Computed values

| formula | system | method | remark | O 1s XPS binding energy shift (initial-state approximation) referenced to the mean of all O sites in the defect-free film [eV] | change in the atom's initial-state O 1s binding energy on introducing the defect [eV] |
|---|---|---|---|---|---|
| a-InGaZnO (In:Ga:Zn = 1:3:6) | O atom (neighbours Zn at 1.86 Å (which has 3 O), Ga at 1.86 Å (4 O), Zn at 1.95 Å (4 O); 2.97 Å from the defect) at an O vacancy holding one H (charge +1; as H on metal; the missing O was bonded to 4 Zn; nearest metals Zn at 1.8 Å, Zn at 2.1 Å, Zn at 2.7 Å, Zn at 2.8 Å and Ga at 3.5 Å) | r2SCAN | not checked against measurements; a learned potential made the glass; without the cell's charged background, about 0.2 eV higher per unit of positive charge; with the core hole its sign may differ | 0.22 | 0.32 |
| a-Ga-Zn-O (cation ratio Ga:Zn = 1:2) | O atom (bonded to 1 Ga and 2 Zn; 2.94 Å from the defect) at an O vacancy holding one H (charge +1; as H on metal; the missing O was bonded to 1 Ga and 3 Zn; nearest metals Ga at 1.7 Å, Zn at 2.2 Å, Zn at 2.3 Å, Zn at 2.6 Å and Zn at 3.4 Å) | r2SCAN | not checked against measurements; a learned potential made the glass; without the cell's charged background, about 0.2 eV higher per unit of positive charge; with the core hole its sign may differ | 0.26 | -0.03 |